Simulation summary

SiC (P63mc), 4H polytype, in compression along [10-10], other stresses relaxed by r²SCAN -> transverse strain (perpendicular to the load and to [-12-10], at 12% compressive strain) 0.3 %, transverse strain (perpendicular to the load and to [-12-10], at 14% compressive strain) 0.1 %, transverse strain (perpendicular to the load and to [-12-10], at 16% compressive strain) -0.3 %, transverse strain (perpendicular to the load and to [-12-10], at 16.6% compressive strain) -0.4 %, transverse strain (perpendicular to the load and to [-12-10], at 17.3% compressive strain) -0.6 %, transverse strain (perpendicular to the load and to [-12-10], at 18% compressive strain) -0.8 %